DFT results

Na2Cu4S3 (C2/m) was studied in r²SCAN, where its formation enthalpy equals -0.6 eV/atom.

cubic LaAlO3 was studied in LDA (remark: doubtful: it includes the strain energy of another functional's geometry), where its formation enthalpy equals -3.7 eV/atom. As measured, La2Al2O6 (R-3c) has a formation enthalpy of -3588 kJ/mol (298 K).

Within LDA, InLiMoO4 (indium lithium molybdenum oxide) (Cm) (remark: doubtful: it includes the strain energy of another functional's geometry) is found to have a formation enthalpy of -1.9 eV/atom.

Within PBE, the Pd-Cu-Al compound PdCuAl2 (P-3m1) is found to have a formation enthalpy of -0.3 eV/atom.

Within revTPSS, Sr2HfZrO6 (Fm-3m) (remark: doubtful: it includes the strain energy of another functional's geometry) is found to have a formation enthalpy of -3.3 eV/atom.

K2Na2OCl2 (I4/mmm) was studied in PBE+D3(BJ) (remark: doubtful: it includes the strain energy of another functional's geometry), where its formation enthalpy equals -1.6 eV/atom.

Within LDA, PdNiSi (palladium nickel silicide) (F-43m) is found to have a formation enthalpy of -0.2 eV/atom.

Pb2HfTiO6 (lead hafnium titanium oxide) (P4mm) was studied in PBEsol, where its formation enthalpy equals -2.5 eV/atom.

WReS3Se (P3m1) was studied in PBE+D3(BJ), where its formation enthalpy equals -0.6 eV/atom.

CuFeAsO4 (Pnma) was studied in PBE+U, where its formation enthalpy equals -1.4 eV/atom.

Within PBE, AuSbO2 (R-3m) (remark: doubtful) is found to have a formation enthalpy of -0.4 eV/atom.

Within PET-OMat-S (machine-learned potential), Al2PBi (P3m1) is found to have a formation enthalpy of -0.1 eV/atom.